We ran r²SCAN+rVV10 on orthorhombic InSiPS2 in P222, no. 16 and found that its enthalpy of formation is -0.57 eV per atom.
We ran r²SCAN+rVV10 on rhombohedral Ba2TeSe in R-3m, no. 166 and found that its enthalpy of formation is -2.24 eV per atom.
When monoclinic ScNiSbO5 in Cc, no. 9 is calculated with r²SCAN+U, the enthalpy of formation is -2.26 eV per atom.
We ran DFT (r2SCAN) on Ti2SiN4 in Pm and found that its enthalpy of formation is -1.49 eV per atom.
We ran DFT (r2SCAN) on trigonal barium palladium scandium oxide (BaPdSc2O6) in P-31m, no. 162 and found that its enthalpy of formation is -2.71 eV per atom.
We ran DFT (r2SCAN) on cubic ScRhCu2 intermetallic in F-43m, no. 216 and found that its enthalpy of formation is -0.34 eV per atom.
When triclinic tin niobium fluoride (SnNbF6) in P-1, no. 2 is calculated with HSE06+D3, the enthalpy of formation is -2.74 eV per atom.
When monoclinic nickel cobalt molybdenum oxide (Ni2CoMoO6) in P2/c, no. 13 is calculated with r²SCAN+U, the enthalpy of formation is -1.45 eV per atom.
We ran DFT (r2SCAN) on triclinic Mg4In2O8 in P-1, no. 2 and found that its enthalpy of formation is -2.24 eV per atom.
When monoclinic antimony thiophosphate in P21, no. 4 is calculated with r²SCAN+rVV10, the enthalpy of formation is -0.29 eV per atom.
When monoclinic silver scandium zirconium telluride (Ag3ScZrTe5) in P21/m, no. 11 is calculated with DFT (r2SCAN), the enthalpy of formation is -0.70 eV per atom.
We ran r²SCAN+rVV10 on MoSi2O6 in C2/m and found that its enthalpy of formation is -2.65 eV per atom.
We ran r²SCAN+rVV10 on Cs3In5Ga4 in I-4m2 and found that its enthalpy of formation is -0.27 eV per atom.
When tetragonal niobium silicide (Nb4Si) in P4/nbm, no. 125 is calculated with DFT (r2SCAN), the enthalpy of formation is -0.31 eV per atom.
When W4MnSi2 in Ima2 is calculated with DFT (r2SCAN), the enthalpy of formation is -0.06 eV per atom.
When Mn2NiAs2 in P-4m2 is calculated with DFT (r2SCAN), the enthalpy of formation is -0.41 eV per atom.